DFT results

LiThTeF3 (space group P-6m2) | r²SCAN | magnetic moment: 0.00 Bohr magnetons per atom
delta′-LiAl3 (space group Pm-3m) | PBEsol, Reuss's bound at 300 K | PBEsol-calculated K_Reuss at 300 K: 62 GPa
Li3Ge4Br11 (space group P-1) | the Bethe-Salpeter equation (on r²SCAN's bands) | BSE binding energy of the lowest singlet exciton: 0.671 eV | E(first bright exciton) − E(S_1): 0.000 meV | E(first non-dark singlet) − E(S_1): 0.000 meV | total oscillator strength of the first bright excitonic transition: 2.80 per nm³ | f_osc (first bright exciton, optimal polarization): 8.4 per nm³ | ΔE_ST: 456.9 meV
Na2ThP2 (space group P-3m1) | r²SCAN | theoretical min. direct gap: 1.95 eV
HfZr2N4 (space group R-3m) | r²SCAN+rVV10 | frequency of the softest optical mode at the Brillouin-zone center: 69 cm^-1 | frequency of the highest optical mode at the Γ point (LO–TO splitting included): 789 cm^-1 | mean polar phonon frequency: 127 cm^-1
molybdenum(VI) oxide (space group Ama2) | r²SCAN | heat of formation: -2.05 eV per atom [lab value: MoO3 (orthorhombic MoO3 type, Pnma): formation enthalpy -180.3 kcal/mol (298 K)]
La3CuGe2 (space group Pnma) | r²SCAN | mass per unit volume: 6.44 g/cm^3 | decomposition energy (negative if stable): 28 meV per atom | crystal binding energy relative to isolated atoms: 4.67 eV per atom | electronic density of states at the Fermi level N(E_F): 0.42 per eV per atom
Pa3Te (space group Pm-3m) | r²SCAN | mass per unit volume: 14.28 g/cm^3 | decomposition energy (negative if stable): 33 meV per atom | crystal binding energy relative to isolated atoms: 5.76 eV per atom | electronic density of states at the Fermi level N(E_F): 1.08 per eV per atom